Simulation summary

With LAK on r²SCAN geometries, we obtain for an O atom (bonded to 3 In; 3.08 Å from the defect) at an O vacancy (charge 0; the missing O was bonded to 3 In; nearest metals In at 1.8 Å, In at 1.9 Å, In at 2.3 Å, Ga at 3.2 Å and Zn at 3.6 Å) in amorphous InGaZnO4 of low density (4.75 g/cm³) (remark: such values missed their lab check; a learned potential made the glass) a quadrupole coupling C_Q of ¹⁷O of 5.43 MHz.